Crystal & Symmetry & Theory & Result \\
\hline
monoclinic NiO$_{8}$S$_{2}$Tl & C2/m & r2SCAN+U & V$_{zz}$(S) -1.85 ×10²¹ V/m²; EFG asymmetry parameter η at the S site 0.50; S NQCC (absolute value) 3.10 MHz; highest nuclear quadrupole resonance frequency of sulfur 1.61 MHz \\
monoclinic BaFeO$_{8}$P$_{2}$ & C2/m & r2SCAN+U & V$_{zz}$(P) -1.61 ×10²¹ V/m²; EFG asymmetry parameter η at the P site 0.10 \\
triclinic BaCaLaO$_{6}$Sb & P$\bar{1}$ & DFT (r2SCAN) & V$_{zz}$(Ba) 7.80 ×10²¹ V/m²; EFG asymmetry parameter η at the Ba site 0.76; Ba NQCC (absolute value) 44.5 MHz; highest nuclear quadrupole resonance frequency of barium 24.3 MHz; V$_{zz}$(Ca) -4.49 ×10²¹ V/m²; EFG asymmetry parameter η at the Ca site 0.23 \\
MgZrInAl & Pmmm & DFT (r2SCAN) & V$_{zz}$(Mg) 1.46 ×10²¹ V/m²; EFG asymmetry parameter η at the Mg site 0.21; Mg NQCC (absolute value) 7.00 MHz; highest nuclear quadrupole resonance frequency of magnesium 2.08 MHz; V$_{zz}$(Zr) 1.08 ×10²¹ V/m²; EFG asymmetry parameter η at the Zr site 0.97 \\
tetragonal BaGaSnZn$_{2}$ & I4mm & DFT (r2SCAN) & V$_{zz}$(Ba) 4.11 ×10²¹ V/m²; EFG asymmetry parameter η at the Ba site 0.00; Ba NQCC (absolute value) 23.5 MHz; highest nuclear quadrupole resonance frequency of barium 11.7 MHz; V$_{zz}$(Zn) -2.84 ×10²¹ V/m²; EFG asymmetry parameter η at the Zn site 0.28 \\
hexagonal AuBaZn & P6$_{3}$/mmc & DFT (r2SCAN) & V$_{zz}$(Ba) -6.15 ×10²¹ V/m²; EFG asymmetry parameter η at the Ba site 0.00; Ba NQCC (absolute value) 35.1 MHz; highest nuclear quadrupole resonance frequency of barium 17.5 MHz; V$_{zz}$(Zn) 8.18 ×10²¹ V/m²; EFG asymmetry parameter η at the Zn site 0.00 \\
K2P2O5F2 & C2/c & DFT (r2SCAN) & V$_{zz}$(K) -1.55 ×10²¹ V/m²; EFG asymmetry parameter η at the K site 0.56; K NQCC (absolute value) 2.26 MHz; highest nuclear quadrupole resonance frequency of potassium 1.19 MHz; V$_{zz}$(P) -8.89 ×10²¹ V/m²; EFG asymmetry parameter η at the P site 0.52 \\
La2MgFeC & P4/mmm & DFT (r2SCAN) & V$_{zz}$(La) -31.4 ×10²¹ V/m²; EFG asymmetry parameter η at the La site 0.01; La NQCC (absolute value) 156 MHz; highest nuclear quadrupole resonance frequency of lanthanum 33.5 MHz; V$_{zz}$(Mg) -0.69 ×10²¹ V/m²; EFG asymmetry parameter η at the Mg site 0.00 \\
TaHI6 & P-1 & r2SCAN+rVV10 & V$_{zz}$(Ta) 21.9 ×10²¹ V/m²; EFG asymmetry parameter η at the Ta site 0.08; Ta NQCC (absolute value) 1681 MHz; highest nuclear quadrupole resonance frequency of tantalum 360 MHz; V$_{zz}$(H) 0.48 ×10²¹ V/m²; EFG asymmetry parameter η at the H site 0.18 \\
orthorhombic Ag$_{7}$Mg$_{2}$Sb$_{2}$Zn & Cmmm & DFT (r2SCAN) & V$_{zz}$(Mg) 0.36 ×10²¹ V/m²; EFG asymmetry parameter η at the Mg site 0.14; Mg NQCC (absolute value) 1.73 MHz; highest nuclear quadrupole resonance frequency of magnesium 0.517 MHz; V$_{zz}$(Zn) -0.76 ×10²¹ V/m²; EFG asymmetry parameter η at the Zn site 0.38 \\
ZnMnAlS4 & Imma & DFT (r2SCAN) & V$_{zz}$(Zn) -0.42 ×10²¹ V/m²; EFG asymmetry parameter η at the Zn site 0.12; Zn NQCC (absolute value) 1.24 MHz; highest nuclear quadrupole resonance frequency of zinc 0.372 MHz; V$_{zz}$(Mn) 1.37 ×10²¹ V/m²; EFG asymmetry parameter η at the Mn site 0.15 \\
trigonal K$_{2}$O$_{7}$Sn$_{2}$Ti$_{2}$ & P$\bar{3}$m1 & DFT (r2SCAN) & V$_{zz}$(K) 0.36 ×10²¹ V/m²; EFG asymmetry parameter η at the K site 0.00; K NQCC (absolute value) 0.530 MHz; highest nuclear quadrupole resonance frequency of potassium 0.265 MHz; V$_{zz}$(Ti) 3.51 ×10²¹ V/m²; EFG asymmetry parameter η at the Ti site 0.00 \\
C3H2CuN7 & P21/c & r2SCAN+rVV10 & V$_{zz}$(Cu) 2.91 ×10²¹ V/m²; EFG asymmetry parameter η at the Cu site 0.94; Cu NQCC (absolute value) 15.5 MHz; highest nuclear quadrupole resonance frequency of copper 8.81 MHz \\
monoclinic Ba$_{5}$S$_{6}$Sr & C2/m & r2SCAN+rVV10 & V$_{zz}$(Sr) -0.149 ×10²¹ V/m²; EFG asymmetry parameter η at the Sr site 0.02; Sr NQCC (absolute value) 1.10 MHz; highest nuclear quadrupole resonance frequency of strontium 0.183 MHz \\
tetragonal La$_{2}$OSb & P4/nmm & r2SCAN+rVV10 & V$_{zz}$(Sb) -0.66 ×10²¹ V/m²; EFG asymmetry parameter η at the Sb site 0.00; Sb NQCC (absolute value) 8.64 MHz; highest nuclear quadrupole resonance frequency of antimony 2.59 MHz; V$_{zz}$(O) -0.73 ×10²¹ V/m²; EFG asymmetry parameter η at the O site 0.00 \\
TiMn4Pd15 & P4/mmm & DFT (r2SCAN) & V$_{zz}$(Ti) -0.39 ×10²¹ V/m²; EFG asymmetry parameter η at the Ti site 0.00; Ti NQCC (absolute value) 2.34 MHz; highest nuclear quadrupole resonance frequency of titanium 0.501 MHz \\